DFT results

At the r2SCAN meta-GGA level, an O atom (bonded to 2 In and 1 Ga at 1.86 to 2.14 Å) (the 3rd highest in coupling of 3 such) in amorphous In-Ga-Zn oxide (In:Ga:Zn = 2:3:1) (defect-free, quenched sample 3) (remark: such values missed their lab check; a learned potential made the glass) shows a ¹⁷O C_Q of 3.73 MHz and a η (EFG) of 0.40.
According to r2SCAN meta-GGA, an O atom (bonded to 2 Ga and 1 Zn at 1.84 to 2.02 Å) in amorphous Ga-Zn-O with Ga:Zn = 2:1 (quenched sample no. 6, free of defects) (remark: such values missed their lab check; a learned potential made the glass) has a ¹⁷O C_Q of 4.98 MHz and a η (EFG) of 0.21.